First-principles data

| formula | space group | case | theory | result | experimental value |
|---|---|---|---|---|---|
| monoclinic Fe3Co | #10 | - | BEEF-vdW | lowest optical phonon at the zone centre (negative if imaginary) 166.8 cm⁻¹ | - |
| tetragonal Fe3CoNi12 | #123 | - | PET-OMat-S (machine-learned potential) | lowest optical phonon at the zone centre (negative if imaginary) 87.43 cm⁻¹ | - |
| Mg4Pt3In | P4/mmm | - | PET-OMat-S (machine-learned potential) | lowest optical phonon at the zone centre (negative if imaginary) 56.21 cm⁻¹ | - |
| tetragonal CoNi2In | #123 | - | PET-OMat-S (machine-learned potential) | lowest optical phonon at the zone centre (negative if imaginary) 137.3 cm⁻¹ | - |
| hexagonal lanthanum oxide | - | +2% uniaxial strain along [11-20], other dimensions held | DFT (PBEsol) | lowest optical phonon at the zone centre (negative if imaginary) 101.1 cm⁻¹; mean electronic relative permittivity 4.860; long-wavelength refractive index (mean over directions) 2.204 | unstrained La2O3 (P-3m1): electronic permittivity 4 (refractive index squared), refractive index 2.03 (at 589 nm) |
| CsCdInCl6 | P312 | - | r2SCAN meta-GGA | lowest optical phonon at the zone centre (negative if imaginary) 46.21 cm⁻¹ | - |
| HgBe7S6Se2 | P3m1 | - | PET-OMat-S (machine-learned potential) | lowest optical phonon at the zone centre (negative if imaginary) 28.58 cm⁻¹ | - |
| tetragonal Ni5Sn2 | #123 | - | DFT (PBEsol) | lowest optical phonon at the zone centre (negative if imaginary) 100.2 cm⁻¹ | - |
| cubic Cu2MnGa | #225 | - | r2SCAN meta-GGA | lowest optical phonon at the zone centre (negative if imaginary) 149.3 cm⁻¹ | - |
| UFe2P2 | P4/nmm | +1% biaxial strain in the (001) plane | MACE-MPA-0 (machine-learned potential) | lowest optical phonon at the zone centre (negative if imaginary) 58.93 cm⁻¹ | - |
| tetragonal Rb2TlScCl6 | #123 | - | PET-OMAD-S (machine-learned potential) | lowest optical phonon at the zone centre (negative if imaginary) -140.1 cm⁻¹ | - |
| tetragonal Ag5Cu3 | #107 | - | HSE06 hybrid DFT | lowest optical phonon at the zone centre (negative if imaginary) 83.04 cm⁻¹ | - |